Calculated properties

Compound, Symmetry, Case, Theory, Remark, Result
Ga2AlSb3, "P31m, No. 157", "tin-on-antimony substitution (Sn_Sb) (next to 4 Ga), 1 out of 18", hybrid DFT (HSE06), doubtful: it includes the strain energy of another functional's geometry, energy of substitution 1.05 eV
ordered TiPdAuIn0.5Al0.5, "P-4m2, No. 115", "neutral aluminum-on-palladium antisite defect (Al_Pd), 32-atom supercell, referenced to the pure elements", MACE-MPA-0 (machine-learned potential), -, E_form 1.26 eV
KH3Cu2P2O8F2, "C2/m, No. 12", -, DFT (r2SCAN), -, cell length a 9.083 Å; unit cell dimension b 6.352 Å; lattice parameter c 7.825 Å
YAgSnTe3, "P2_1/m, No. 11", "neutral silver monovacancy (V_Ag), 24 atoms per supercell", DFT (PBEsol), -, calculated maximum gap around the Fermi energy 0.513 eV; calculated energy of the lowest unoccupied state relative to the highest occupied state 0.000 eV
Cd2HgSSe2, "I-4m2, No. 119", -, DFT (PBEsol), -, mean atomic volume 27.3 Å³/atom
ordered CdS0.75Te0.25, "R3m, No. 160", "arsenic-on-sulfur substitution (As_S) (site 2 of 3), 1 out of 12", DFT (r2SCAN), -, energy of substitution 2.05 eV
WMn2Ga(110) surface, "Fm-3m, No. 225", film thickness 8.3 Å, DFT-LDA, doubtful: it includes the strain energy of another functional's geometry, surface energy per unit area 2.82 J m⁻²
La4Y4BiSb3, "I4mm, No. 107", -, DFT (r2SCAN), -, calculated E_gap 0.00 eV
GaAl4P2As3, Imm2, -, hybrid DFT (HSE06), -, mean atomic volume 21.8 Å³/atom
Sr2Rh4Sn3Bi, "P-4m2, No. 115", "neutral rhodium monovacancy (V_Rh) (site 1 of 3), 30-atom supercell, referenced to the pure elements", DFT (r2SCAN), -, E_form 0.86 eV
Li2PdBr6, "P-31m, No. 162", -, r2SCAN+D3(BJ), -, cell length a 6.481 Å; lattice parameter c 6.261 Å
ordered SnS1.75Te0.25, "Pm, No. 6", -, HSE06+D3(BJ), -, D(E) averaged from about 0.4 eV below to about 0.4 eV above EF 0.044 states/eV per atom
TlSe-type In0.5Ga0.5Se, -, -, DFT (r2SCAN), -, ΔEf -0.63 eV per atom
Mg15Si, P-6m2, "neutral Si interstitial, 48-atom cell", DFT (r2SCAN), -, largest displacement magnitude among host-lattice atoms 1.136 Å
ordered BiSbS1.5Te1.5, -, two-dimensional crystal, SCAN+rVV10, -, electron affinity (EA) 5.01 eV
Co2Al2Ge, "P-3m1, No. 164", -, DFT-LDA, -, D(E) averaged from about 0.4 eV below to about 0.4 eV above EF 0.618 states/eV per atom